First-principles data

Formula, System, Functional, Remark, Result
water attack on cluster-modeled SiGe (Si(OH)3-GeH3) with Si-Ge bond rupture in aqueous solution, "associative route in pure H₂O, 3 explicit waters in addition to the reactants", ωB97M-V/C-PCM//B3LYP-D4, this method missed its lab check; the change with temperature is unreliable; ωB97M-V's barriers for Ge and SiGe are far above those from measured etch rates, "log10 of the Eyring rate per bond in s⁻¹ (80 °C, in pure water) -1.1; log10 of the Eyring rate per bond in s⁻¹ (160 °C, in pure water) -0.2"
HCl-mediated Hf–O bond scission in the HfO2 model cluster Hf(OH)3-OHf(OH)3 in water, "via initial addition of the incoming ligand to the metal, 1 M etchant as a preformed complex, 3 added explicit waters", r2SCAN-D4/SMD//B3LYP-D4, "this method missed its lab check; the change with temperature is unreliable; the metal has fewer neighbors than in many solids, so may react far more easily than its film; the metal may hold too few waters; ωB97M-V's barriers on metals are below measured ones; forms with a further bridge, which can be much lower, were left out", "log10 of the Eyring rate per bond in s⁻¹ (80 °C, 1 mol/L of preassociated etchant) 5.4"
aqueous-phase reaction of NH3 with Si(SiH3)(OH)2-SiH3 (Si cluster model) that breaks the Si-Si bond, "1 M etchant, 3 more waters treated explicitly, associative channel", r2SCAN-D4/SMD//B3LYP-D4, this method missed its lab check; the change with temperature is unreliable, "log10 of the Eyring rate per bond in s⁻¹ (80 °C, 1 mol/L of etchant) -2.0"
In–O bond cleavage in In(OH)2(H2O)-OIn(OH)2(H2O) (a cluster model of In2O3) by F⁻ in aqueous solution, "3 additional explicit waters, etchant concentration 1 mol/L, via initial coordination of the entering group to the metal", PBE0-D3(BJ)/SMD//B3LYP-D4, "this method missed its lab check; the change with temperature is unreliable; the metal has fewer neighbors than in many solids, so may react far more easily than its film; the metal may hold too few waters; ωB97M-V's barriers on metals are below measured ones; forms with a further bridge, which can be much lower, were left out", "log10 of the Eyring rate per bond in s⁻¹ (80 °C, 1 mol/L of etchant) 8.2"
Si-Si bond cleavage in SiH2(OH)-Si(OH)3 (a cluster model of silicon) by HF2⁻ in aqueous solution, "1 M etchant, 3 more waters treated explicitly, associative channel", LC-ωPBE-D3(BJ)/SMD//B3LYP-D4, "this method missed its lab check; the change with temperature is unreliable; B3LYP-D4 and ωB97M-V disagree, so the saddle may be misplaced", "log10 of the Eyring rate per bond in s⁻¹ (80 °C, 1 mol/L of etchant) -5.0"
Ge–Ge bond scission by HF2⁻ in water for the germanium model cluster GeH(GeH3)2–GeH3, "3 additional explicit water molecules, 1 M etchant, direct pathway without adduct formation", LC-ωPBE-D3(BJ)/SMD//B3LYP-D4, this method missed its lab check; the change with temperature is unreliable; ωB97M-V's barriers for Ge and SiGe are far above those from measured etch rates, "log10 of the Eyring rate per bond in s⁻¹ (80 °C, 1 mol/L of etchant) -14.7"
"aqueous oxidation of the Si-Si bond of SiH-Si at a corner of a ten-atom cage cut from silicon and capped with H, as on a (111) face (a cluster model of silicon) by HO2⁻", multistep oxidation in 1 M etchant with 3 extra explicit solvent waters, LC-ωPBE-D3(BJ)/SMD//B3LYP-D4, this method missed its lab check; the change with temperature is unreliable, "log10 of the Eyring rate per bond in s⁻¹ (80 °C, 1 mol/L of etchant) 0.7"
"aqueous Si(NH2)2(OH)-OSiH3 + HF + H3O⁺ reaction (Si–O cleavage, silicon oxynitride cluster model)", "reactants plus 3 explicit H2O, preformed etchant complex conc. 1 M, associative mechanism", PBE0-D3(BJ)/SMD//B3LYP-D4, "this method missed its lab check; the change with temperature is unreliable; probably overstates the barrier, as another protonated group would leave first", "log10 of the Eyring rate per bond in s⁻¹ (80 °C, 1 mol/L of preassociated etchant) 6.9"
the aqueous cleavage of the Y-O bond of Y(OH)2(H2O)-OSi(OH)3 (a cluster model of a silicate of Y) by OH⁻, "3 further explicit waters, etchant at 1 mol/L, hydrolysis", ωB97M-V/C-PCM//B3LYP-D4, "this method missed its lab check; the change with temperature is unreliable; the metal has fewer neighbors than in many solids, so may react far more easily than its film; the metal may hold too few waters; ωB97M-V's barriers on metals are below measured ones; forms with a further bridge, which can be much lower, were left out", "log10 of the Eyring rate per bond in s⁻¹ (80 °C, 1 mol/L of etchant) 4.9"
"Si-Si bond hydrolysis (Si cluster model: SiH2(SiH3)-SiH3, assisting ion: F⁻, solvent: water)", "3 additional explicit water molecules, 1 M etchant, direct pathway without adduct formation", DLPNO-CCSD(T)/CBS//B3LYP-D4 plus ωB97M-V/SMD solvation, "this method missed its lab check; the change with temperature is unreliable; rough, as its top isn't a saddle", "log10 of the Eyring rate per bond in s⁻¹ (80 °C, 1 mol/L of etchant) -6.4"
"solution-phase Ge–H scission by HF (germanium model cluster Ge(GeH3)(OH)2–H, water as solvent)", "1 M etchant, 3 more waters treated explicitly, associative channel", PBE0-D3(BJ)/SMD//B3LYP-D4, this method missed its lab check; the change with temperature is unreliable; ωB97M-V's barriers for Ge and SiGe are far above those from measured etch rates, "log10 of the Eyring rate per bond in s⁻¹ (80 °C, 1 mol/L of etchant) -5.0"
aqueous cleavage of the Ge-Si bond of Ge(OSiH3)(SiH3)2-SiH3 (a cluster model of SiGe under its native oxide) by HF, "3 additional explicit water molecules, 1 M etchant, direct pathway without adduct formation", ωB97M-V/C-PCM//B3LYP-D4, this method missed its lab check; the change with temperature is unreliable; ωB97M-V's barriers for Ge and SiGe are far above those from measured etch rates, "log10 of the Eyring rate per bond in s⁻¹ (80 °C, 1 mol/L of etchant) -12.9"